Simulation summary

Formula  Functional  Remark  Result
Si$_{3}$Ge (210) [diamond structure (310)] deposited on CdGeAs$_{2}$ (110)  r²SCAN+rVV10 with HSE06 band edges  -  E$_{v}$(Si$_{3}$Ge) - E$_{v}$(CdGeAs$_{2}$) 0.26 eV; E$_{c}$(Si$_{3}$Ge) - E$_{c}$(CdGeAs$_{2}$) 0.63 eV
CaTiO$_{3}$ (001) deposited on MgF$_{2}$ (100)  r²SCAN+rVV10 with HSE06 band edges  -  E$_{v}$(CaTiO$_{3}$) - E$_{v}$(MgF$_{2}$) 2.37 eV; E$_{c}$(CaTiO$_{3}$) - E$_{c}$(MgF$_{2}$) -3.34 eV
CuInS$_{2}$ (110) deposited on MgAs$_{4}$ (100)  r²SCAN+rVV10 with HSE06 band edges  -  E$_{v}$(CuInS$_{2}$) - E$_{v}$(MgAs$_{4}$) -0.45 eV; E$_{c}$(CuInS$_{2}$) - E$_{c}$(MgAs$_{4}$) -0.66 eV
F-43m CdS(100) on P4/nmm AcOCl(001)  r²SCAN+rVV10 with HSE06 band edges  -  E$_{v}$(CdS) - E$_{v}$(AcOCl) 1.22 eV; E$_{c}$(CdS) - E$_{c}$(AcOCl) -2.36 eV
F-43m ZnTe(110) on F-43m InP(110)  r²SCAN+rVV10 with HSE06 band edges  -  E$_{v}$(ZnTe) - E$_{v}$(InP) 0.29 eV
Ba$_{2}$In$_{2}$O$_{5}$ (100) deposited on Ba$_{3}$MgNb$_{2}$O$_{9}$ (10$\bar{1}$2)  r²SCAN+rVV10 with HSE06 band edges  -  E$_{v}$(Ba$_{2}$In$_{2}$O$_{5}$) - E$_{v}$(Ba$_{3}$MgNb$_{2}$O$_{9}$) 2.05 eV; E$_{c}$(Ba$_{2}$In$_{2}$O$_{5}$) - E$_{c}$(Ba$_{3}$MgNb$_{2}$O$_{9}$) -0.03 eV
CuInTe$_{2}$ (110) deposited on LuNiSb (110)  r²SCAN+rVV10 with HSE06 band edges  -  E$_{v}$(CuInTe$_{2}$) - E$_{v}$(LuNiSb) -0.90 eV; E$_{c}$(CuInTe$_{2}$) - E$_{c}$(LuNiSb) -0.41 eV
MgF$_{2}$ (100) deposited on Mg$_{3}$NF$_{3}$ (100)  r²SCAN+rVV10 with HSE06 band edges  -  E$_{v}$(MgF$_{2}$) - E$_{v}$(Mg$_{3}$NF$_{3}$) -3.66 eV; E$_{c}$(MgF$_{2}$) - E$_{c}$(Mg$_{3}$NF$_{3}$) 0.49 eV
R-3 CaSnF6(01-12) on P21 HfZrO4(102) [ferroelectric hafnia (210)]  r²SCAN+rVV10 with HSE06 band edges  -  E$_{v}$(CaSnF$_{6}$) - E$_{v}$(HfZrO$_{4}$) -3.37 eV; E$_{c}$(CaSnF$_{6}$) - E$_{c}$(HfZrO$_{4}$) -1.12 eV
InGaSb$_{2}$ (001) [zincblende (100)] deposited on tetragonal PbTiO$_{3}$ (100)  r²SCAN+rVV10 with HSE06 band edges  -  E$_{v}$(InGaSb$_{2}$) - E$_{v}$(PbTiO$_{3}$) 2.68 eV; E$_{c}$(InGaSb$_{2}$) - E$_{c}$(PbTiO$_{3}$) -0.07 eV
bismuth germanate (100) deposited on copper zinc germanium sulfide (001)  r²SCAN+rVV10 with HSE06 band edges  -  E$_{v}$(Bi$_{4}$Ge$_{3}$O$_{12}$) - E$_{v}$(Cu$_{2}$ZnGeS$_{4}$) -2.26 eV
Si$_{3}$Ge (112) [diamond structure (110)] deposited on BP (110)  r²SCAN+rVV10 with HSE06 band edges  -  E$_{v}$(Si$_{3}$Ge) - E$_{v}$(BP) 0.21 eV; E$_{c}$(Si$_{3}$Ge) - E$_{c}$(BP) -0.91 eV
AlInP$_{2}$ (001) [zincblende (100)] deposited on K$_{2}$MgH$_{4}$ (001)  r²SCAN+rVV10 with HSE06 band edges  -  E$_{v}$(AlInP$_{2}$) - E$_{v}$(K$_{2}$MgH$_{4}$) 1.33 eV; E$_{c}$(AlInP$_{2}$) - E$_{c}$(K$_{2}$MgH$_{4}$) -1.08 eV
I-42d MgGeAs2(001) on Fm-3m LaP(100)  r²SCAN+rVV10 with HSE06 band edges  -  E$_{v}$(MgGeAs$_{2}$) - E$_{v}$(LaP) 0.02 eV; E$_{c}$(MgGeAs$_{2}$) - E$_{c}$(LaP) 1.46 eV
CuGaS$_{2}$ (110) deposited on CaMg$_{2}$As$_{2}$ (0001)  r²SCAN+rVV10 with HSE06 band edges  -  E$_{v}$(CuGaS$_{2}$) - E$_{v}$(CaMg$_{2}$As$_{2}$) -0.23 eV; E$_{c}$(CuGaS$_{2}$) - E$_{c}$(CaMg$_{2}$As$_{2}$) 0.11 eV
SnS$_{2}$ (0001) deposited on Mg$_{2}$Si (110)  r²SCAN+rVV10 with HSE06 band edges  -  E$_{v}$(SnS$_{2}$) - E$_{v}$(Mg$_{2}$Si) -1.59 eV; E$_{c}$(SnS$_{2}$) - E$_{c}$(Mg$_{2}$Si) 0.16 eV
P4mm PbTiO3(210) on I4/mmm Ba2PbO4(001)  r²SCAN+rVV10 with HSE06 band edges  -  E$_{v}$(PbTiO$_{3}$) - E$_{v}$(Ba$_{2}$PbO$_{4}$) 1.50 eV; E$_{c}$(PbTiO$_{3}$) - E$_{c}$(Ba$_{2}$PbO$_{4}$) 1.95 eV
AgTaF$_{6}$ (001) deposited on CaO (100)  r²SCAN+rVV10 with HSE06 band edges  -  E$_{v}$(AgTaF$_{6}$) - E$_{v}$(CaO) -2.21 eV; E$_{c}$(AgTaF$_{6}$) - E$_{c}$(CaO) -2.32 eV
YFeO$_{3}$ (110) deposited on NiTiO$_{3}$ (10$\bar{1}$1)  r²SCAN+rVV10 with HSE06 band edges  -  E$_{v}$(YFeO$_{3}$) - E$_{v}$(NiTiO$_{3}$) 0.73 eV; E$_{c}$(YFeO$_{3}$) - E$_{c}$(NiTiO$_{3}$) 0.20 eV
Ag$_{2}$GeS$_{3}$ (100) deposited on BaTiF$_{6}$ (11$\bar{2}$0)  r²SCAN+rVV10 with HSE06 band edges  -  E$_{v}$(Ag$_{2}$GeS$_{3}$) - E$_{v}$(BaTiF$_{6}$) 4.52 eV; E$_{c}$(Ag$_{2}$GeS$_{3}$) - E$_{c}$(BaTiF$_{6}$) -0.50 eV
AgAlS$_{2}$ (110) deposited on cubic ZnS (110)  r²SCAN+rVV10  this method missed its lab check  E$_{v}$(AgAlS$_{2}$) - E$_{v}$(ZnS) 0.33 eV; E$_{c}$(AgAlS$_{2}$) - E$_{c}$(ZnS) 0.14 eV
SiO$_{2}$ (101) (I$\bar{4}$2d) deposited on CaSb$_{2}$O$_{6}$ (11$\bar{2}$0)  r²SCAN+rVV10 with HSE06 band edges  -  E$_{v}$(SiO$_{2}$) - E$_{v}$(CaSb$_{2}$O$_{6}$) -0.61 eV; E$_{c}$(SiO$_{2}$) - E$_{c}$(CaSb$_{2}$O$_{6}$) 2.41 eV
AgInSe$_{2}$ (101) deposited on MgF$_{2}$ (110)  r²SCAN+rVV10 with HSE06 band edges  -  E$_{v}$(AgInSe$_{2}$) - E$_{v}$(MgF$_{2}$) 5.60 eV; E$_{c}$(AgInSe$_{2}$) - E$_{c}$(MgF$_{2}$) -3.15 eV
Rh$_{2}$S$_{3}$ (100) deposited on GaSb (100)  r²SCAN+rVV10 with HSE06 band edges  -  E$_{v}$(Rh$_{2}$S$_{3}$) - E$_{v}$(GaSb) -0.52 eV; E$_{c}$(Rh$_{2}$S$_{3}$) - E$_{c}$(GaSb) 0.01 eV